First-principles data

α-cristobalite SiO₂(101) with a single-silanol density of 4.9 nm⁻², band of the Hf-Cl stretch of Cl bonded to Hf (one mode per cell) at the reacting site after the step Zn-O-H* + HfCl4 → Zn-O-HfCl3* + HCl (earlier: ZnMe2 binds at O-H and loses Me as CH4, then H2O replaces the grafted group's Me with OH, releasing CH4), 1.6 nm² cell; r²SCAN+rVV10 (remark: such values missed their lab check in r2SCAN+rVV10; the product may have lower forms; less sure, as it couples to atoms that were held); harmonic wavenumber: 342 cm-1
β-Si₃N₄(0001) with 6.0 NH₂/nm² and 6.0 NH/nm², band of the bend of NH bonded to two Si (mixed with the antisymmetric Si-N stretch of NH bonded to two Si; the 2nd highest in wavenumber of 3 such; one mode per cell) at the reacting site after the step N-H* + HfI4 → N-HfI3* + HI, 1.5 nm² cell; rev-vdW-DF2 (remark: such values missed their lab check in r2SCAN+rVV10; the product may have lower forms); harmonic wavenumber: 1135 cm-1
clean Mo(110), band of the B-F stretch of F bonded to B and Mo (one mode per cell) at the reacting site before the step F* + BF2* → BF3 (earlier: BF3 dissociates at its bond to F), 1.1 nm² cell; r²SCAN+rVV10 (remark: such values missed their lab check in r2SCAN+rVV10); harmonic wavenumber: 955 cm-1
(2×1)-reconstructed Si(100) surface with each dimer atom capped by a single H, band of the umbrella of CH3 bonded to C (one mode per cell) at the reacting site after the step Si-H* + Ru(EtCp)(dmpd) → Si-Ru(EtCp)* + Hdmpd (dmpd = 2,4-dimethylpentadienyl), 1.2 nm² cell; r²SCAN+rVV10 (remark: the product may have lower forms); harmonic wavenumber: 1392 cm-1